- SnGe2Se6 [C2/c]: r2SCAN+rVV10 elastic constant (C46) 4.8 GPa
- C8H9NO6 [Pc]: r2SCAN+rVV10 formation energy -0.58 eV/atom
- Au4InMg2Sn [R-3m]: r2SCAN meta-GGA interband ε2 (3 eV) 5.6, interband ε2 (5 eV) 3.2
- NaScSiS4 [P21/m]: r2SCAN meta-GGA mean Bader basin volume (Na) 10.1 Å³, mean Bader basin volume (Sc) 10.7 Å³, mean Bader basin volume (Si) 5.2 Å³, mean Bader basin volume (S) 31.0 Å³
- Hf4C3 [R-3m]: r2SCAN meta-GGA absorption of a small sphere in water (400 to 700 nm) 15 μm²/μm³, absorption of a small sphere in water (700 to 1350 nm) 6.5 μm²/μm³
- SrBO2(OH) [P21/c]: r2SCAN shifted to the HSE06 gap refractive index at long wavelengths 1.61, electronic permittivity 2.58, refractive index at 589 nm 1.62, birefringence at long wavelengths 0.077, birefringence at 589 nm 0.079, Abbe number 70
- Li2Ti2O5 [C2/m]: r2SCAN shifted to the HSE06 gap refractive index at 589 nm (along b) 1.85, refractive index at 589 nm (at 44° from c) 1.87, refractive index at 589 nm (at 46° from a) 2.04
- AuC3Hf4 [P63/mmc]: r2SCAN meta-GGA states at the Fermi level per eV per atom of its element (Hf 5d) 0.57, states at the Fermi level per eV per atom of its element (Au 5d) 0.13, states at the Fermi level per eV per atom of its element (C 2p) 0.14